Computed values

* W(CO)6/Pt(111), clean surface, molecular adsorbate, areal density 0.94 nm⁻²: r2SCAN+rVV10 (remark: the program warned about an electronic state; at best metastable, as a reacted form is lower in r2SCAN+rVV10) shortest bond from adsorbate C to surface Pt 1.95 Å, maximum change in W–C bond length upon adsorption 0.230 Å, maximum change in C–O bond length upon adsorption 0.025 Å